Computed values

Q: What does r2SCAN+rVV10 give for orthorhombic NpAgYS₄ (Imma)?
A: The average volume per atom is 25 Å³ per atom.

Task: estimate the r2SCAN result for Zr2CSe MAX phase (P63/mmc).
Answer: average volume per atom 16 Å³ per atom

Q: What does r2SCAN+rVV10 give for Sr2CaSb2 (P-3m1)?
A: The first-order pressure coefficient of the electronic gap is -74.1 meV/GPa, the calculated volumetric deformation potential of the energy gap is 2.52 eV, the calculated direct band gap deformation potential ∂Eg,dir/∂ln V is -1.41 eV and the bulk modulus −V(∂P/∂V) is 34.1 GPa.

Q: What does r2SCAN+rVV10 give for defect chalcopyrite zinc aluminum telluride?
A: The splitting of the top two valence bands is 0.00 eV.